{"compound": "CsRbPbF6", "space_group": "P312", "method": "r2SCAN shifted to the HSE06 gap", "onset of direct absorption at 1 per μm [eV]": 6.17, "calculated onset above band gap [eV]": 0.33, "onset of direct absorption at 10 per μm [eV]": 6.34, "direct absorption at 589 nm [per μm]": 0.00, "efficiency of an ideal solar cell 0.5 μm thick by direct absorption [%]": 0.0}
{"compound": "Ir2ZnSn2", "space_group": "Immm, No. 71", "method": "HSE06", "calculated band gap [eV]": 0.00}